DFT results

Crystal  System  Functional  Remark  Energy to move a solute from a substitutional site in bulk CuAl2 to the CuAl2 fracture surface (negative if bound) [eV]
Mn substituting for Al at the coincidence interface of Al-terminated θ-CuAl2(001) with TiN(001)  one solute atom per 0.72 nm², matched at 1:4 surface cells, rotated by 0°, TiN strained by 0.3% and 0.3%  r²SCAN  not checked against measurements; an idealized interface, with no sites tried inside the TiN  -0.03